DFT results

| formula | space group | method | result |
|---|---|---|---|
| Ag₃MgZn | C2/c, no. 15 | r²SCAN | reflectance (450 nm) 63 %; reflectance (550 nm) 72 %; reflectance (633 nm) 83 %; reflectance (650 nm) 84 % |
| Y3Pd4In7 | C2/m | r²SCAN | volume 21.8 Å³/atom |
| LiO₂Rh | Fd-3m, no. 227 | r²SCAN | mean Bader basin volume (Li) 3.1 Å³; mean Bader basin volume (Rh) 11.5 Å³; mean Bader basin volume (O) 11.7 Å³ |
| Ag₂Ba₃Ga₉ | Immm, no. 71 | r²SCAN | reflectance (450 nm) 60 %; reflectance (550 nm) 61 %; reflectance (633 nm) 60 %; reflectance (650 nm) 60 % |
| Bi₂Co₂Hf₇ | Imm2, no. 44 | r²SCAN | mean interband ε2 from 800 to 2500 nm 28 |
| CaCuO₁₂P₄ | C2/c, no. 15 | r2SCAN shifted to the HSE06 gap | onset of direct absorption at 1 per μm 4.18 eV; computed onset above band gap 0.03 eV; onset of direct absorption at 10 per μm 4.79 eV; direct absorption at 589 nm 0.00 per μm; efficiency of an ideal solar cell 0.5 μm thick by direct absorption 0.0 % |
| RuV₃Zr₂ | P6₃/mmc, no. 194 | r²SCAN | permittivity at 633 nm (ε1) -5.3; permittivity at 633 nm (ε2) 28 |
| Ga₄Sr₃Zn₂ | C2/m, no. 12 | r²SCAN | absorption of a small sphere in water (400 to 700 nm) 25 μm²/μm³; absorption of a small sphere in water (700 to 1350 nm) 7.1 μm²/μm³ |
| C10H9ClO2 | P-1 | r2SCAN+rVV10 | electrons per atom (filled shells, Cl 3p) 5.1; band centre from the valence band top (filled shells, Cl 3p) -3.12 eV |
| F₇InMnZr | Cmcm, no. 63 | HSE06 | computed band gap 5.06 eV |
| Al₂Au₈Si | Immm, no. 71 | r²SCAN | states at the Fermi level 0.27 per eV per atom |
| Al₂CGe₂Sc₂ | I4/mmm, no. 139 | r²SCAN | shear modulus 70.8 GPa; Young's modulus 174 GPa; Poisson ratio 0.23; density 4.43 g/cm³; hydrostatic bulk modulus 108 GPa; universal anisotropy index 0.27 |
| C₁₁H₉NO₄ | P-1, no. 2 | r2SCAN+rVV10 | hole mass (at 6° from the normal to the bc plane) 1.1 m_e; hole mass (at 5° from c) 2.0 m_e; hole mass (at 3° from the normal to the ac plane) 16 m_e |
| MnFe3Sb2(PO4)6 | P1 | r2SCAN+U | electrons per atom (filled shells, Sb 5p) 1.3; band centre from the valence band top (filled shells, Sb 5p) -4.32 eV; electrons per atom (filled shells, P 3p) 1.0; band centre from the valence band top (filled shells, P 3p) -5.29 eV; electrons per atom (filled shells, O 2p) 5.1; band centre from the valence band top (filled shells, O 2p) -3.16 eV |
| CrFePd₄ | P4/mmm, no. 123 | r²SCAN | elastic constant (C11) 266 GPa; elastic constant (C12) 88.0 GPa; elastic constant (C13) 141 GPa; elastic constant (C33) 231 GPa; elastic constant (C44) 90.7 GPa; elastic constant (C66) 39.5 GPa |
| LiO₄RbTe | I-4, no. 82 | r2SCAN shifted to the HSE06 gap | refractive index at 589 nm (across c) 1.64; refractive index at 589 nm (along c) 1.65 |